DFT results

[r²SCAN with HSE06 band edges] Sr3Al on amorphous Al2O3 (remark: a learned potential made the glass; doubtful): hole barrier height = 5.112 eV
[r²SCAN+rVV10 with HSE06 band edges] trigonal IrGe4 (0001)/orthorhombic TlI (010) interface (remark: this method failed a lab check: a barrier's change between two metals on one substrate): hole barrier height = 1.32 eV